Computed values

Task: estimate the r2SCAN+rVV10 with HSE06 band edges result for I4/mmm In(101) on Pmn21 Cu2MgSiS4(010) (remark: this method failed a lab check: a barrier's change between two metals on one substrate).
Answer: electron barrier 1.53 eV and hole barrier 1.58 eV

Task: estimate the r2SCAN+rVV10 with HSE06 band edges result for a MoP(10-11)/tetragonal PbTiO3(100) stack (remark: this method failed a lab check: a barrier's change between two metals on one substrate).
Answer: electron barrier 0.667 eV and hole barrier 2.19 eV